Simulation summary

r2SCAN+rVV10 gives the etch step *HfF5 + HF(g) → *HfF5-F + H (on 1 O) (HF splitting its H-F bond) on fluorinated monoclinic HfO2(-111), with 18.3 F per nm² (1.31 nm² cell) (remark: a surface atom is also pulled from its site; the surface is metastable, as it has a lower form) a length of the Hf–F bond formed in the reaction, in the product geometry of 1.90 Å.